Compound	Space group	System	Method	Remark	Result
monoclinic O<sub>2</sub>Zr	-	Y-on-Zr substitution adjacent to an interstitial H atom (Y<sub>Zr</sub>–H<sub>i</sub>)	HSE	-	E<sub>b</sub> for E<sub>F</sub> = E<sub>v</sub> + E<sub>g</sub>/2 (positive means attraction) 0.34 eV; E<sub>b</sub> for n-type limit, E<sub>F</sub> = E<sub>c</sub> (positive means attraction) -0.10 eV; E<sub>b</sub> for neutral defects (positive means attraction) 4.87 eV
rutile O<sub>2</sub>Sn	P4<sub>2</sub>/mnm	F-on-O substitution adjacent to a missing Sn atom (FO–VSn)	r²SCAN	the host may rearrange around F_O–v_Sn(0); F_O–v_Sn can rearrange into a lower defect; the host may rearrange around v_Sn(-1); v_Sn can rearrange into a lower defect	E<sub>b</sub> for F<sub>O</sub><sup>•</sup> + V<sub>Sn</sub>′ ⇌ (F<sub>O</sub>-V<sub>Sn</sub>)<sup>×</sup> (positive means attraction) 1.84 eV
GaInO<sub>4</sub>Zn	P2/m	N-on-O substitution adjacent to a missing Ga atom (NO–VGa), ordered alloy	HSE	the host may rearrange around N_O–v_Ga(+2); the host may rearrange around N_O(+2); the host may rearrange around v_Ga(0); v_Ga can rearrange into a lower defect	E<sub>b</sub> for N<sub>O</sub><sup>••</sup> + V<sub>Ga</sub><sup>×</sup> ⇌ (N<sub>O</sub>-V<sub>Ga</sub>)<sup>••</sup> (positive means attraction) 6.02 eV
low quartz (O<sub>2</sub>Si)	-	C-on-Si substitution adjacent to the O self-interstitial (C<sub>Si</sub>–O<sub>i</sub>)	HSE	the host may rearrange around C_Si–O_i(+2)	E<sub>b</sub> for C<sub>Si</sub><sup>•</sup> + O<sub>i</sub><sup>•</sup> ⇌ (C<sub>Si</sub>-O<sub>i</sub>)<sup>••</sup> (positive means attraction) 1.54 eV
monoclinic HfO<sub>2</sub>	-	Al-on-Hf substitution adjacent to a Ti-on-Hf substitution (AlHf–TiHf)	r²SCAN	-	E<sub>b</sub> for Al<sub>Hf</sub><sup>×</sup> + Ti<sub>Hf</sub><sup>×</sup> ⇌ (Al<sub>Hf</sub>-Ti<sub>Hf</sub>)<sup>×</sup> (positive means attraction) 0.16 eV; E<sub>b</sub> for Al<sub>Hf</sub>′ + Ti<sub>Hf</sub><sup>×</sup> ⇌ (Al<sub>Hf</sub>-Ti<sub>Hf</sub>)′ (positive means attraction) 0.12 eV; E<sub>b</sub> for Al<sub>Hf</sub>′ + Ti<sub>Hf</sub>′ ⇌ (Al<sub>Hf</sub>-Ti<sub>Hf</sub>)′′ (positive means attraction) -0.12 eV; E<sub>b</sub> for Al<sub>Hf</sub>′ + Ti<sub>Hf</sub>′′ ⇌ (Al<sub>Hf</sub>-Ti<sub>Hf</sub>)′′′ (positive means attraction) -0.21 eV
bixbyite In2O3	Ia-3	Ga on In's site next to a vacancy of O	PBE0	-	E<sub>b</sub> for Ga<sub>In</sub><sup>×</sup> + V<sub>O</sub><sup>••</sup> ⇌ (Ga<sub>In</sub>-V<sub>O</sub>)<sup>••</sup> (positive means attraction) 0.50 eV
alpha-Al2O3	R-3c	F on O's site next to interstitial O	HSE	F_O–O_i(-1) has rearranged away from the named sites	E<sub>b</sub> for E<sub>F</sub> = E<sub>v</sub> + E<sub>g</sub>/2 (positive means attraction) 3.24 eV; E<sub>b</sub> for n-type limit, E<sub>F</sub> = E<sub>c</sub> (positive means attraction) 2.49 eV
β-N<sub>4</sub>Si<sub>3</sub>	P6<sub>3</sub>/m	B-on-Si substitution adjacent to a Hf-on-Si substitution (BSi–HfSi)	PBE0	some electrons of B_Si–Hf_Si(-3) may be the host's own; some electrons of Hf_Si(-2) may be the host's own	E<sub>b</sub> for B<sub>Si</sub>′ + Hf<sub>Si</sub>′′ ⇌ (B<sub>Si</sub>-Hf<sub>Si</sub>)′′′ (positive means attraction) -0.45 eV
wurtzite GaN	P6<sub>3</sub>mc	Cd-on-Ga substitution adjacent to a Ge-on-Ga substitution (CdGa–GeGa)	r²SCAN	-	E<sub>b</sub> for Cd<sub>Ga</sub><sup>×</sup> + Ge<sub>Ga</sub><sup>•</sup> ⇌ (Cd<sub>Ga</sub>-Ge<sub>Ga</sub>)<sup>•</sup> (positive means attraction) 0.20 eV; E<sub>b</sub> for Cd<sub>Ga</sub>′ + Ge<sub>Ga</sub><sup>•</sup> ⇌ (Cd<sub>Ga</sub>-Ge<sub>Ga</sub>)<sup>×</sup> (positive means attraction) 0.53 eV
HfZrO4	Pc	La on Hf's site next to Sc on Hf's site, an ordered alloy	PBE0	-	E<sub>b</sub> for La<sub>Hf</sub>′ + Sc<sub>Hf</sub>′ ⇌ (La<sub>Hf</sub>-Sc<sub>Hf</sub>)′′ (positive means attraction) -0.09 eV
beta-Ga<sub>2</sub>O<sub>3</sub>	-	Li-on-Ga substitution adjacent to a S-on-O substitution (LiGa–SO)	HSE	-	E<sub>b</sub> for n-type limit, E<sub>F</sub> = E<sub>c</sub> (positive means attraction) 0.32 eV; E<sub>b</sub> for neutral defects (positive means attraction) 2.44 eV
diamond cubic Si	Fd-3m	substitutional As adjacent to an interstitial Ni atom (As<sub>Si</sub>–Ni<sub>i</sub>)	r²SCAN	-	E<sub>b</sub> for As<sub>Si</sub><sup>•</sup> + Ni<sub>i</sub><sup>×</sup> ⇌ (As<sub>Si</sub>-Ni<sub>i</sub>)<sup>•</sup> (positive means attraction) -0.15 eV
beta-CSi	-	Al-on-Si substitution adjacent to a B-on-C substitution (AlSi–BC)	HSE	Al_Si(0) may not be converged	E<sub>b</sub> for p-type limit, E<sub>F</sub> = E<sub>v</sub> (positive means attraction) 0.94 eV; E<sub>b</sub> for neutral defects (positive means attraction) 1.11 eV
wurtzite AlN	P6<sub>3</sub>mc	Ge-on-Al substitution adjacent to a Zr-on-Al substitution (GeAl–ZrAl)	r²SCAN	-	E<sub>b</sub> for Ge<sub>Al</sub><sup>•</sup> + Zr<sub>Al</sub><sup>•</sup> ⇌ (Ge<sub>Al</sub>-Zr<sub>Al</sub>)<sup>••</sup> (positive means attraction) -0.55 eV; E<sub>b</sub> for Ge<sub>Al</sub>′ + Zr<sub>Al</sub><sup>•</sup> ⇌ (Ge<sub>Al</sub>-Zr<sub>Al</sub>)<sup>×</sup> (positive means attraction) 1.17 eV; E<sub>b</sub> for Ge<sub>Al</sub>′ + Zr<sub>Al</sub><sup>×</sup> ⇌ (Ge<sub>Al</sub>-Zr<sub>Al</sub>)′ (positive means attraction) 1.35 eV
zinc-blende GaAs	F-43m	Te on As's site next to a vacancy of As	HSE	the host may rearrange around Te_As–v_As(0); Te_As–v_As can rearrange into a lower defect; v_As can rearrange into a lower defect	E<sub>b</sub> for E<sub>F</sub> = E<sub>v</sub> + E<sub>g</sub>/2 (positive means attraction) 0.43 eV; E<sub>b</sub> for n-type limit, E<sub>F</sub> = E<sub>c</sub> (positive means attraction) 0.63 eV; E<sub>b</sub> for neutral defects (positive means attraction) 1.37 eV